Computed values

| Formula | Space group | Theory | Shear modulus [GPa] | Young's modulus [GPa] |
|---|---|---|---|---|
| tetragonal NaBiSiS4 | P4/nnc | r²SCAN | 6 | 17 |
| monoclinic Rb6PdH2 | C2/m | r²SCAN+rVV10 | 2 | 4 |
| hexagonal Ta7Ir6B8 | P6/m | r²SCAN | 146 | 381 |
| monoclinic Ga3Al6Sb5As4 | C2 | r²SCAN+rVV10 | 38 | 95 |
| monoclinic BaBiO3 | C2/m | r²SCAN | 46 | 122 |
| monoclinic K3Ni2SbO6 | C2/m | r²SCAN+U | 63 | 158 |
| trigonal Nb2B2C | P-3m1 | r²SCAN | 214 | 520 |
| YThB5 | C2/c | r²SCAN | 104 | 248 |
| BeSi2S | R3m | r²SCAN | 61 | 148 |
| CdIn2SiP4 | I-42m | r²SCAN | 38 | 97 |
| La3MoC3 | P63/m | r²SCAN | 38 | 98 |
| monoclinic InVO4 | C2/m | r²SCAN | 41 | 113 |
| orthorhombic Ti3O4 | Pnma | r²SCAN | 166 | 413 |
| Nd3Ni2Ta3O14 | C2 | r²SCAN+U | 94 | 239 |
| tetragonal Zr2O3 | P-4m2 | r²SCAN | 128 | 327 |
| tetragonal Ti4Ru3 | I4/mmm | r²SCAN | 104 | 267 |